Computed values

Ca$_{5}$Bi$_{3}$F (I4/mcm) | HSE | computed band gap: 0.4 eV